Computed values

β-silicon nitride in #176, point defect Ta_i, charge 0, spin 1/2, about S6 symmetry, nucleus: Ta with 6 N at 2.44 Å and 6 Si at 2.76 Å, part of the defect and with the most spin / HSE (remark: transition-metal guests' couplings missed their lab check; the orbital term is left out, and may be large; the isotropic part lacks core polarization; in a test radical the isotropic part was over 25% off the all-electron value) / axial ¹⁸¹Ta hyperfine coupling b (A∥ = a + 2b) -2.23 MHz